At the DFT-PBEsol level, B2 AlIr (Pm-3m) shows an electronic density of states near the Fermi level (within about 0.4 eV) of 0.344 states/eV per atom, a Voigt–Reuss–Hill shear modulus of 113.0 GPa, an E_Hill of 294.2 GPa, an elastic stiffness constant C11 of 360.6 GPa, an elastic stiffness constant C12 of 191.9 GPa and an elastic stiffness constant C44 of 137.4 GPa. At the r2SCAN+D3(BJ)-ATM level, TiZnGa2 (C2/m) shows an electronic density of states near the Fermi level (within about 0.4 eV) of 0.278 states/eV per atom. According to mBEEF, Al4N2AsSb (Pmm2) has an electronic density of states near the Fermi level (within about 0.4 eV) of 0.153 states/eV per atom. At the DFT-PBEsol level, CdTa3B8 (P6/mmm) shows an electronic density of states near the Fermi level (within about 0.4 eV) of 0.265 states/eV per atom. At the DFT-r2SCAN level, Mo2ZrCN2 (I4/mmm) shows an electronic density of states near the Fermi level (within about 0.4 eV) of 0.482 states/eV per atom and a maximum phonon frequency at Γ (simulation cell) of 709.5 cm⁻¹. At the DFT-PBEsol level, Ti2GeSi3 (P4/mmm) shows an electronic density of states near the Fermi level (within about 0.4 eV) of 0.782 states/eV per atom. According to r2SCAN-L, WHf3Te8 (P-6m2) has an electronic density of states near the Fermi level (within about 0.4 eV) of 0.288 states/eV per atom. According to r2SCAN-L, SbSe5 (P2/m) has an electronic density of states near the Fermi level (within about 0.4 eV) of 0.347 states/eV per atom. At the DFT-PBEsol level, CoSnGe (F-43m) shows an electronic density of states near the Fermi level (within about 0.4 eV) of 0.603 states/eV per atom, a maximum phonon frequency at Γ (simulation cell) of 220.2 cm⁻¹ and an E_mix (ref. CoSn2 and CoGe2, both Fm-3m) of 49.72 meV/atom. According to r2SCAN+rVV10, TaNi2 (Cmmm) has an electronic density of states near the Fermi level (within about 0.4 eV) of 1.082 states/eV per atom. At the DFT-r2SCAN level, MnFe2Al3 (Cmmm) (keeping the MnFe2Ga3 lattice) shows an electronic density of states near the Fermi level (within about 0.4 eV) of 0.430 states/eV per atom, a maximum phonon frequency at Γ (simulation cell) of 377.6 cm⁻¹ and a maximum spin magnetic moment on a single atom of 3.164 μB. According to vdW-DF3-opt2, CaLaZn (Cm) has an electronic density of states near the Fermi level (within about 0.4 eV) of 1.036 states/eV per atom. At the DFT-PBEsol level, Cd3Mn3S2Se4 (P-3m1) (remark: not the ground state) shows an electronic density of states near the Fermi level (within about 0.4 eV) of 0.359 states/eV per atom, a spin polarization near EF of -7.14 %, a Voigt–Reuss–Hill shear modulus of 33.85 GPa, an E_Hill of 85.66 GPa, an elastic stiffness constant C11 of 105.1 GPa and an elastic stiffness constant C12 of 36.63 GPa. According to DFT-PBEsol, Mg4PdAu3Al2 (C2) has an electronic density of states near the Fermi level (within about 0.4 eV) of 0.334 states/eV per atom. According to MS2, YTiB4 (Pmmm) (1/1 superlattice) has an electronic density of states near the Fermi level (within about 0.4 eV) of 0.227 states/eV per atom. At the MS-PBEl level, Hf3ZrV2N6 (P-6m2) (keeping the Hf3ZrNb2N6 lattice) shows an electronic density of states near the Fermi level (within about 0.4 eV) of 0.516 states/eV per atom.